Calculated properties

At the HISS level, a Cu(Al) center in rhombohedral LaAlO₃ (M_tot = 2 μ_B at q = 0, M_tot = 1 μ_B at q = -1) (remark: from an extrapolated curve; such barriers missed their lab check, and real ones can be far lower) shows a classical capture barrier from the configuration-coordinate curves (electron capture at charge 0) of 1.61 eV.

At the G0W0@ωB97X-D3(BJ)//ωB97X-D3(BJ) level, gaseous PtBr2(CO) (name: dibromo(carbonyl)platinum) (remark: not checked against measurements) shows a binding energy of occupied level 13 (counted from the highest, with levels of like energy grouped) of 21.1 eV, a binding energy of occupied level 14 (counted from the highest, with levels of like energy grouped) of 23.9 eV and a binding energy of occupied level 15 (counted from the highest, with levels of like energy grouped) of 37.0 eV.

At the HISS level, a P(In) center in zinc blende InP (μ_tot(q = +1) = 1 μB, μ_tot(q = 0) = 0 μB, q = 0 in a metastable atomic configuration) (remark: such barriers missed their lab check, and real ones can be far lower) shows a Marcus capture barrier (electron capture at charge +1) of 0.03 eV, a classical capture barrier from the configuration-coordinate curves (hole capture at charge 0) of 1.67 eV and a Marcus capture barrier (hole capture at charge 0) of 1.16 eV.

At the LAK on r2SCAN geometries level, InGaZnO₄ (space group R3m) doped with 1.4×10²¹ cm⁻³ Ce on 11.1% of the In sites (gallium and zinc occupying different crystal layers, neutral dopant superlattice, r2SCAN cell parameters of the undoped host, SOC excluded) (remark: not checked against measurements; dopant states pin the Fermi level, so the carrier count is an estimate) shows a magnetic moment per dopant of 0.82 μB, a magnetic moment on Ce of 0.84 μB and a magnetic moment on Ce's neighbors of -0.05 μB.

At the PBEsol ΔSCF on r2SCAN geometries level, an added O atom (bonded to 1 Al at 1.70 Å and 1 Ti at 1.75 Å with an angle of 119°; 1.7 Å into the amorphous Al2O3 from the electrode's outer plane) at interstitial O (1.7 Å into the amorphous Al2O3 from the electrode's outer plane) in a stack of amorphous Al2O3 between TiN(001) electrodes with 5.2 more O per nm² (remark: atoms' shifts narrowly missed their lab check; one small model of the interface; the stack has a lower, rebuilt form; includes a wider rearrangement of the stack; atoms move off their sites; the shift's zero is unsure by a few tenths of an eV) shows a core-level O 1s binding-energy shift (relative to the mean line 3 to 5.5 Å from the metal in the amorphous Al2O3 without the defect) of -1.07 eV, an initial-state part of the O 1s shift (relative to the mean line 3 to 5.5 Å from the metal in the amorphous Al2O3 without the defect) of 0.04 eV and a final-state (screening) part of the O 1s shift (relative to the mean line 3 to 5.5 Å from the metal in the amorphous Al2O3 without the defect) of -1.11 eV.

According to RPBE, the Si-doped Σ19(331)[11̄0] symmetric tilt GB of fcc Cu (one impurity atom per 1.11 nm²) (remark: the same calculation in r2SCAN missed its lab check) has a segregation energy from a substitutional site in bulk Cu (negative if bound) (most stable site) of -0.19 eV.

At the rev-vdW-DF2//r2SCAN+rVV10 level, the reaction Ni* + 2 HCl(g) + 2 N2H4(g) → NiCl2(N2H4)2(g) + H2(g) at the added Ni atom (originally bonded to 3 Ni) on (111) surface of nickel with one adatom (1.30 nm² surface cell) (remark: not checked against measurements; another spin state is close in energy) shows an overall reaction energy per atom removed of -2.71 eV.

At the HSE06 level, interstitial H near the SiO₂/Si₀.₇₅Ge₀.₂₅(110) interface, with Si₀.₇₅Ge₀.₂₅ strained to match Si (9.5-Å depth in Si₀.₇₅Ge₀.₂₅ relative to interface 2, 2 Si first neighbours at q = +1 versus 1 at q = -1) (remark: one site in one model; a metastable level; this method missed its lab check) shows a vertical level above valence band of Si0.75Ge0.25 (charge +1 to 0) of 0.82 eV, a relaxation energy after the vertical transition (charge +1 to 0) of 0.08 eV, a vertical level above valence band of Si0.75Ge0.25 (charge 0 to +1) of 0.67 eV, a relaxation energy after the vertical transition (charge 0 to +1) of 0.07 eV and a mass-weighted displacement ΔQ between the charge states (+1/0) of 1.3 amu^½ Å.

According to HSE06, the N(O)-Al(Hf) associate in o-HfO₂ in Pca2₁ (charge +3, spin 1/2, on the O site with 3 Hf at a mean 2.10 Å, about C1 symmetry, nucleus: O with 1 N at 1.35 Å and 2 Hf at 2.21 to 2.29 Å, 1.35 Å from the atom with the most spin) (remark: the electron may be partly the host's own) has a principal ¹⁷O hyperfine value (smallest in size) of 8.47 MHz, a principal ¹⁷O hyperfine value (middle in size) of 10.4 MHz, a principal ¹⁷O hyperfine value (largest in size) of -56.5 MHz and a core-polarization part of the isotropic ¹⁷O hyperfine coupling of 15.7 MHz.

At the r²SCAN level, Wᵢ diffusion in B2 Hf1 in P6/mmm shows a magnetic moment of W (in the lowest state) of 0 μB, a relaxation volume (in the lowest state) of 31.8 Å³, a shortest W-B distance (in the lowest state) of 1.98 Å and a shortest W-Hf distance (in the lowest state) of 2.50 Å.

According to r2SCAN+rVV10, cadmium-doped zinc blende ZnS, 25 at.% on the cation sublattice (zero external stress, random alloy modelled by one Zn₃₆Cd₁₂S₄₈ SQS) has a volume per cation site of 41.27 Å³.

According to PBEsol on rescaled r2SCAN geometries, the V_Pt–O complex in Al2 Pt1 in Fm3̄m (nearest neighbors of O: 3 Al) (remark: not checked against measurements; the lowest interstitial has a host atom off its site, which may take a high barrier to reach; in the undisturbed crystal it would dissolve less, bind to vacancies more strongly and perhaps move faster) has a binding energy of interstitial O to the vacancy (positive if they attract, without zero-point energy) of 1.55 eV and a binding energy of interstitial O to the vacancy (positive if they attract, with zero-point energy from r2SCAN) of 1.55 eV.

At the r2SCAN on HSE06 geometries level, the N(O)-F(O) associate in alpha-Al₂O₃ in R3̄c (charge +1, spin 1/2, about C1 symmetry, nucleus: F with 3 Al at 1.89 to 2.16 Å, part of the defect, 2.66 Å from the atom with the most spin) shows a net spin on the atom (in its Voronoi cell) of -0.001 electrons.

According to LDA, tetragonal (P42/nmc) HfO2 with Mg on 3.12% of the cation sites and Nb on 6.25% of the cation sites (stress-free, one quasi-random Hf29Nb2MgO64 cell) (remark: not checked against measurements; the cell is held, and may deform if free) has a mean optical permittivity of 5.28.

According to RPBE//r2SCAN+rVV10, the removal of one surface atom as Ga(g) on initially clean GaAs(110) after adsorption of 26.6 O atoms per nm² (1.35 nm² surface cell) (remark: not checked against measurements; a rebuilt layer, which a real surface needn't reach; an upper bound) has a removal energy (at the easiest site found, with any ligands taken from the surface) of 5.98 eV.

At the rev-vdW-DF2 level, surface-bound CO on the (100) facet of rhodium (surface cell area 1.16 nm²) shows a mean adsorption energy per adsorbate (negative if bound) (0.9 per nm²) of -2.12 eV, a mean adsorption energy per adsorbate (negative if bound) (3.4 per nm²) of -2.12 eV, a mean adsorption energy per adsorbate (negative if bound) (5.2 per nm²) of -2.12 eV, a mean adsorption energy per adsorbate (negative if bound) (6.9 per nm²) of -2.10 eV, a mean adsorption energy per adsorbate (negative if bound) (8.6 per nm²) of -2.06 eV and a mean adsorption energy per adsorbate (negative if bound) (10.3 per nm²) of -2.03 eV.

According to PW6B95-D3(BJ)//ωB97X-D3(BJ), the gas-phase abstraction SiH(N(CH3)2)3 + Cl → Si(N(CH3)2)3 + HCl has a reaction enthalpy at 298 K of -41.9 kJ/mol.

According to r2SCAN+rVV10, wurtzite-structure Al₀.₆₇Sc₀.₃₃N with 16.7% of its cation sites occupied by Y (Al₂₄Sc₁₆Y₈N₄₈ SQS (one configuration), (0001) film strained biaxially by +3%, homogeneous +P to -P or reverse switching through the layered hexagonal structure) (remark: not checked against measurements) has a switching barrier of 65.5 meV per formula unit and an energy of the reversed state relative to the start, with the dopants left in place of 1.2 meV per formula unit.

According to PBEsol on HSE06 geometries, Pd on Al's site in wurtzite AlN in P63mc (charge -2, spin 1/2, about Cs symmetry, nucleus: Pd with 4 N at 2.15 to 2.31 Å, part of the defect and with the most spin) has a net spin on the atom (in its Voronoi cell) of 0.590 electrons.

According to rev-vdW-DF2, the reaction Si2H6* → 2 SiH3* on Ni/Si-terminated NiSi(111) precovered with 1.9 dmap per nm² (1.54 nm² cell, dmap: 1-dimethylamino-2-propoxide) (remark: this method missed its lab check on clean surfaces' barriers; an adsorbed state may be short-lived; the layer has a lower arrangement that the search missed) has an activation barrier from the adsorbed reactant of 0.49 eV.

According to r2SCAN-D4//rev-vdW-DF2, the crystal of (tBuC₅H4)2WH₂ (molecular crystal, P1̄ symmetry, primitive-cell Z = 2, hypothetical structure with the Mo analogue as template) (remark: the same calculation in rev-vdW-DF2 missed its lab check on differences between like compounds) has a sublimation enthalpy at 298 K of 102.8 kJ/mol.

At the LAK on r2SCAN geometries level, an H atom (neighbours In at 1.86 Å (which has 5 O), In at 1.93 Å (5 O); nearest O at 2.47 and 2.51 Å) at an O vacancy with one H 3.3 Å away (charge 0; as H on metal; the missing O was bonded to 3 In; the metals nearest to the vacant site are In at 1.6 Å, In at 2.1 Å, In at 2.4 Å, In at 3.1 Å and In at 3.8 Å) in In₂O₃ with an amorphous structure (remark: a learned potential made the glass; this form is never the stable one in HSE06) shows a net s spin on the atom (in its PAW sphere) of 0.003 electrons.

At the r2SCAN+rVV10//rev-vdW-DF2 level, (CH₃)₂NNH₂ adsorbed on the (110) face of molybdenum with an existing adlayer of 2.3 acac/nm² (1.75 nm² cell, acac: acetylacetonate) (remark: the same calculation in rev-vdW-DF2 missed its lab check on clean surfaces; the layer has a lower arrangement that the search missed) shows an adsorption energy (negative if bound) of -1.39 eV.

According to LDA, Ca/Ta co-substituted Pca2₁ Hf₀.₅Zr₀.₅O₂ (Ca on 6.25% of cation sites, Ta on 12.5% of cation sites) (stress-free, one Hf₁₃Zr₁₃Ta₄Ca₂O₆₄ SQS, monodomain, 1 = long axis, 3 = polarization direction with fluorite as the nonpolar reference) (remark: not checked against measurements) has a piezoelectric constant d33 of -3.6 pm/V, a piezoelectric constant d31 of -1.3 pm/V, a piezoelectric constant d32 of -2.2 pm/V, a piezoelectric constant d15 of -1.0 pm/V, a piezoelectric constant d24 of 9.7 pm/V and a piezoelectric constant d33,f of a clamped film (along c) of -4.89 pm/V.